DFT-r2SCAN predicts that Ta2Mo3W3 [Pmmm] (1 + 1 superlattice) has an average nearest-neighbor distance around W (CN = 8) of 2.762 angstrom.
DFT-r2SCAN predicts that Nb2Mo5W5 [P2/m] (1 + 1 superlattice) has an average nearest-neighbor distance around W (CN = 8) of 2.751 angstrom and an average nearest-neighbor distance around Mo (CN = 8) of 2.750 angstrom.